According to r²SCAN, an O atom (of a hydroxyl; neighbours In at 2.21 Å (which has 5 O), In at 2.25 Å (6 O), In at 2.45 Å (6 O); H at 0.975 Å; 0.98 Å from the defect) at interstitial H (charge +1; as a hydroxyl; nearest metals In at 2.6 Å, In at 2.6 Å, In at 2.6 Å, In at 2.7 Å and Zn at 2.8 Å) in In-Zn-O in the amorphous phase (In:Zn at. ratio 2:1) (remark: not checked against measurements; a learned potential made the glass; includes a lasting rearrangement of the glass; without the cell's charged background, about 0.2 eV higher per unit of positive charge; with the core hole its sign may differ) has an initial-state O 1s core-level binding energy shift relative to the O average in the defect-free film of 1.09 eV and an O 1s binding energy shift without final-state effects, relative to the same atom in the absence of the defect of 1.29 eV.
At the RPBE//rev-vdW-DF2 level, the reaction Al(CH₃)Cl* → AlCl* + CH₃* on Al/Rh-terminated RhAl(110) precovered with 5.9 Al(CH₃) per nm² (1.01 nm² surface supercell) (remark: this method puts whole depositions too far uphill; the layer rearranges into a higher form than its reference, and a lower one may exist) shows a ΔE_rxn (species adsorbed separately) of 1.32 eV.
At the harmonic transition-state theory on RPBE//rev-vdW-DF2 level, the dissociation of adsorbed SiCl₂CH₃ into adsorbed CH₃ and SiCl₂ on the Si-terminated Mo₅Si₃(110) surface shows a log10 of the rate constant of the forward reaction in s⁻¹ at 200 °C of 1.9, a log10 of the rate constant of the forward reaction in s⁻¹ at 300 °C of 3.8, a log10 of the rate constant of the forward reaction in s⁻¹ at 400 °C of 5.2 and a 300 °C reverse rate constant per site at unit coverages, log10(k/s⁻¹) of 2.5.
According to PBEsol on HSE06 geometries, substitutional Os on the Al site in wurtzite AlN (charge +3, spin 1, about C3v symmetry, nucleus: Os with 4 N at 1.86 to 1.90 Å, part of the defect and with the most spin) (remark: transition-metal guests' couplings missed their lab check; the orbital term is left out, and may be large; the isotropic part lacks core polarization) has an axial part b of the ¹⁸⁹Os hyperfine interaction (A∥ = a_iso + 2b) of 14.2 MHz.
At the transition-state theory on r²SCAN+rVV10 level, the etch step *AsH + HCl(g) → Cl (on 1 Ga) + *AsH-H (HCl splitting its H-Cl bond; once the site has reacted with 1 HCl) on unpassivated GaAs(110) surface (1.35 nm² supercell) (remark: not checked against measurements; a barrierless path may exist) shows a common logarithm of the rate in s⁻¹ per empty site for crossing the barrier from the gas at 1 Torr and 250 °C of 2.4, a common logarithm of the rate in s⁻¹ per empty site for crossing the barrier from the gas at 1 Torr and 600 °C of 2.7, a log10 of the rate constant in s⁻¹ for reaction from the adsorbed state at 25 °C of -0.7, a log10 of the rate constant in s⁻¹ for reaction from the adsorbed state at 250 °C of 5.3 and a log10 of the rate constant in s⁻¹ for reaction from the adsorbed state at 600 °C of 8.5.
At the RPBE on r²SCAN geometries level, an La atom dissolved interstitially in amorphous Ru₇₂B₂₈ (atom relaxed after insertion at the largest voids, unweighted mean over sites) (remark: not checked against measurements; a learned potential made the glass; some hops end in hardly any well; other atoms move most in some hops) shows an E_sol(TS) of the lowest-barrier hop, ref. bulk La of 3.23 eV.
At the r²SCAN level, rutile-phase GeO₂ (space group P42/mnm) with 4.17% of the Ge atoms replaced by Ta (1.5×10²¹ cm⁻³) (neutral dopants in a periodic supercell, undoped r2SCAN lattice parameters, without SOC) (remark: not checked against measurements; one dopant per cell can't show mixed charge states; dopant states pin the Fermi level, so the carrier count is an estimate) shows a number of conduction electrons per impurity atom of 0.11.
According to r²SCAN+rVV10//rev-vdW-DF2, the reaction Ta(CH3)3Cl2* → Ta(CH3)3Cl* + Cl* on Al-terminated Al3Ta(110) precovered with 5.0 C2H5 per nm² (1.4 nm² cell) (remark: the same calculation in rev-vdW-DF2 missed its lab check on clean surfaces' barriers; the barrier may be too high, as the path starts above the reactants' lowest state; the layer rearranges into a higher form than its reference, and a lower one may exist; it binds differently on the clean surface) has a ΔΔE_TS (covered − clean, each vs. gas phase) of 0.82 eV.
At the ωB97X-D3(BJ) level, the InCl₃ + SiF₄ → InCl₂F + SiClF₃ TS (ligand exchange, gas phase) (on the singlet surface) shows an unsigned imaginary frequency ν_i of 63 cm⁻¹ and a net charge of the first reactant fragment from Hirshfeld population analysis of 0.18 e.
At the RPBE level, a single Mn adatom at a close-packed step of Rh(100) shows a step attachment energy at the ascending step edge, relative to the terrace (negative if bound to the step) of -0.360 eV.
According to DD-RSH-CAM, substitutional Ce on the Hf site in HfZrO₄ in P1̄, #2 (ordered alloy) (remark: not checked against measurements) has a PL FWHM (300 K, hole capture, initial charge -1) of 0.74 eV.
At the r²SCAN level, Ti substituting for Cu at the coincidence interface of Al-terminated θ-CuAl₂(001) with O-terminated α-quartz SiO₂(0001) (energetically preferred site, 1.08 nm² of interface per solute atom, 3:5 surface cells matched at 15°, mismatch strain of 3.5% and -0.4% taken up by SiO₂) (remark: an idealized interface, with no sites tried inside the SiO2; the partner has distorted) shows a smallest Ti-Al spacing around the Ti solute of 2.62 Å, a smallest Ti-Cu spacing around the Ti solute of 2.75 Å, a smallest Ti-O spacing around the Ti solute of 3.39 Å, a Hirshfeld magnetic moment of the Ti solute of 0.00 Bohr magnetons and an atomic volume of the Ti solute (Voronoi) of 18.0 Å³.
According to B2GP-PLYP-D3(BJ)//ωB97X-D3(BJ), the gas-phase ion-pair formation e⁻ + MgCpPh → MgCp⁺ + Ph⁻ + e⁻ (remark: not checked against measurements) has a thermochemical threshold at 0 K of 8.72 eV.
At the rev-vdW-DF2 level, the band of the Si-O stretch of OH bonded to Si (mixed with the motion of the slab's own bonds; 2 modes per cell) at the reacting site after the step O-HfCl3* + tBuOH → O-HfCl2(OtBu)* + HCl (earlier: HfCl4 binds at O-H and loses Cl as HCl) on α-cristobalite SiO2(101) with 4.9 single silanols per nm² (1.6 nm² cell) (remark: such values missed their lab check in r2SCAN+rVV10; the product may have lower forms) shows an ω_harm (intensity-weighted mean) of 939 cm⁻¹.
According to RPBE ΔSCF on r²SCAN+rVV10 geometries, a Cl atom (bonded to Ta of the surface) of reacted GaCl3 (split into Cl2Ga (on Ta) and Cl (on Ta)) on clean, distorted cubic TaN(100) surface (coverage 0.65 × 10¹⁴ cm⁻²) (remark: its lab check passed, but had no case like this; the thin slab distorts; the surface is metastable, as it has a lower form; the slab is probably too thin, so it may be 0.4 eV off; other products may be lower) has a Cl 2p3/2 core-level binding energy relative to E_F (calibrated against one experimental peak) of 198.42 eV.
According to HSE06//r²SCAN+rVV10, a single Mo atom adsorbed on monolayer 1T-PtSe₂ (remark: the same calculation in r2SCAN+rVV10 missed its lab check on barriers; the adatom is metastable, as it's lower once it enters or rearranges the surface; it may sink or react before it hops; assumes that the spin changes freely along the path) has an adatom migration barrier for hopping in the most favorable direction of 0.517 eV.